| Crystal | Symmetry | Theory | Spectral width of the transparent region above the lowest plasmon frequency [eV] | Width of the photon-energy interval showing hyperbolic behaviour [eV] | Chroma | L* value | red–green coordinate a* | CIELAB yellow-blue coordinate b* |
|---|---|---|---|---|---|---|---|---|
| RbCu4Se3 (rubidium copper selenide) | P4/mmm | r²SCAN+rVV10 | 0.37 | 0.00 | 4 | 53 | -3 | -1 |
| Sc3NCl3 | R-3 | r²SCAN | 0.00 | 0.04 | 8 | 54 | 6 | -4.5 |
| Sr3CrS5 (strontium chromium sulfide) | P63/mcm | r²SCAN | 0.00 | 1.26 | 6 | 52 | -4 | -5 |
| LiSn4Se5 | I4/m | r²SCAN+rVV10 | 0.00 | 0.01 | 3 | 79 | -2 | -3 |
| NbMoS4 (niobium molybdenum sulfide) | P-6m2 | r²SCAN | 0.28 | 0.29 | 7 | 67 | -4 | -6 |
| Sc2AsTe | R-3m | r²SCAN | 0.00 | 0.36 | 1 | 63 | 0.00 | -1 |
| Cu2MnS3 | Fdd2 | r²SCAN | 0.16 | 0.00 | 19 | 48 | -12 | -16 |
| Ba3Au2O (barium gold oxide) | Cmcm | r²SCAN+rVV10 | 0.00 | 0.00 | 17 | 52 | 14 | 8 |
| ScHf3N4 | Pm-3m | r²SCAN | 0.15 | 0.00 | 14 | 97 | -5 | 13 |
| sillenite AlBi12O20 | - | r²SCAN | 0.00 | 0.00 | 5 | 49 | -1 | -5 |
| Bi12ScO20 (bismuth scandium oxide) | I23 | r²SCAN | 0.06 | 0.00 | 4 | 50 | -1 | -4 |